r2SCAN gives an O atom (bonded to 2 Ga and 2 Zn; 2.94 Å from the defect) at interstitial H (charge -1; as a hydroxyl; nearest metals Ga at 2.3 Å, Ga at 2.3 Å, Zn at 2.4 Å, Zn at 2.5 Å and In at 3.2 Å) in amorphous InGaZnO<sub>4</sub> generated with a cooling rate of 270 K/ps (remark: such values missed their lab check; a learned potential made the glass; metals trap two of the electrons, and in HSE06 such forms are almost never as stable as charge +1; includes a lasting rearrangement of the glass) an electric quadrupole coupling constant C_Q of the O-17 nucleus of -3.50 MHz and an electric-field-gradient (EFG) asymmetry η of 0.85.